Simulation summary

N12 gives MgCd3O4 (space group Cmmm) (P2/m order) an energy relative to the Cmmm ordering of 0.000 meV atom⁻¹.
HSE06 hybrid DFT gives Zr3TiSe8 (space group Immm, #71) an energy relative to the Cmmm ordering of 1.139 meV atom⁻¹.
DFT (PBEsol) gives CsRbF4 (space group P4/mmm, #123) an energy relative to the Cmmm ordering of -0.038 meV atom⁻¹.
LDA (VWN) gives Sr2Ni4Mg3Zn3 (space group P6/mmm, #191) (remark: doubtful: it includes the strain energy of another functional's geometry) an energy relative to the Cmmm ordering of 11.35 meV atom⁻¹.